Calculated properties

Formula & Case & Method & Remark & Result \\
\hline
a free-standing (011) film of 8 cation layers cut from polar orthorhombic (Pca21) ZrO2 & polar axis c, 1×2 cell, with 1 × (F⁻ added on the positive face and O replaced by F on the negative face) per 76 Å² cell & LDA on r2SCAN+rVV10 geometries & not checked against measurements; it may have no barrier to the lower form; only metastable & electron potential energy in vacuum outside the positive polar surface minus that outside the negative one 0.18 eV \\
a free-standing (101) film of 8 cation layers cut from polar orthorhombic (Pca21) HfO2 & polar axis c, at +3% biaxial strain, with 1 × (OH⁻ added on the positive face and H⁺ added on the negative face) per 39 Å² cell & PBEsol on r2SCAN+rVV10 geometries & not checked against measurements; sensitive to the arrangement of H & electron potential energy in vacuum outside the positive polar surface minus that outside the negative one 1.56 eV \\
free-standing (101) slab of polar orthorhombic (Pca21) Hf₀.₅Zr₀.₅O₂ with 8 cation layers & P ∥ c, alternating Hf/Zr planes, 1×2 cell, 1 OH⁻ (+ face) and 1 H⁺ (− face) adsorbed per 74 Å² & r2SCAN+rVV10 & not checked against measurements; sensitive to the arrangement of H & electron potential energy in vacuum outside the positive polar surface minus that outside the negative one -0.70 eV; IP − IP_bare (each from the bulk valence band edge and averaged over both faces) -0.13 eV \\
unsupported (0001) nanosheet of 6 cation layers taken from the wurtzite polymorph of AlN (P6_3mc) & 2×2 surface unit cell, area 33 Å², 3 Cl⁻ added to the positively charged face and an equal number of H⁺ to the negatively charged face & PBEsol on r2SCAN+rVV10 geometries & not checked against measurements; sensitive to the arrangement of H & electron potential energy in vacuum outside the positive polar surface minus that outside the negative one 4.27 eV \\
unsupported (0001) nanosheet of 2 cation layers taken from the wurtzite polymorph of GaN (P6_3mc) & 2×2 surface unit cell, area 35 Å², 3 F⁻ added to the positively charged face and an equal number of H⁺ to the negatively charged face & PBEsol on r2SCAN+rVV10 geometries & not checked against measurements; sensitive to the arrangement of H & electron potential energy in vacuum outside the positive polar surface minus that outside the negative one 2.97 eV \\
unsupported (0001) nanosheet of 3 cation layers taken from the wurtzite polymorph of ZnO (P6_3mc) & 2×2 surface unit cell, area 36 Å², 2 F⁻ added to the positively charged face and an equal number of H⁺ to the negatively charged face & HSE06 on r2SCAN+rVV10 geometries & not checked against measurements; sensitive to the arrangement of H & electron potential energy in vacuum outside the positive polar surface minus that outside the negative one 1.72 eV \\